Task: estimate the DFT-PBEsol result for Mo diffusion along the Σ11 [11̄0] symmetric tilt boundary with a (113) boundary plane in fcc Ir (remark: the same calculation in r2SCAN missed its lab check).
Answer: energy of Mo in the substitutional position above its ground-state configuration there 0.00 eV and relative energy of the substitutional Mo–vacancy pair on Ir sites, referenced to the most stable Mo state there 1.67 eV

Q: What does DFT-r2SCAN give for diffusion of Mo along the (112̄1)[11̄00] symmetric tilt GB in hcp Ru (remark: this method missed its lab check)?
A: The energy of Mo in the substitutional position above its ground-state configuration there is 0.00 eV and the relative energy of the substitutional Mo–vacancy pair on Ru sites, referenced to the most stable Mo state there is 1.75 eV.